1. BiIn3Te2 (space group #139): r²SCAN+rVV10 heat of formation -0.3 eV per atom
2. HfS3 (space group #11), N atom occupying a S lattice site, 2e site at (0.62, 0.25, 0.83), most favorable growth conditions for the defect: r²SCAN+rVV10 with HSE06 band edges charge-state +1 formation energy (EF at the VB maximum) 2.33 eV, charge-state 0 formation energy (EF at the VB maximum) 2.60 eV, charge-state -1 formation energy (EF at the VB maximum) 3.82 eV
3. alpha-YAl3, (0001)-oriented surface, YAl3-terminated, with YAl3 beneath: r2SCAN outward relaxation of surface Y atoms relative to the slab center -0.07 Å, outward relaxation of surface Al atoms relative to the slab center 0.06 Å
4. KY3F10 (space group #225), interstitial Y, defect formation energy minimized over growth conditions: r²SCAN with HSE06 band edges formation energy for EF in the middle of the band gap -3.22 eV